Calculated properties

formula	symmetry	method	atomic volume [Å³ per atom]
Y3RuTl3Ge2	P-62m, hexagonal	PET-MAD-S 1.6 (machine-learned potential)	22.9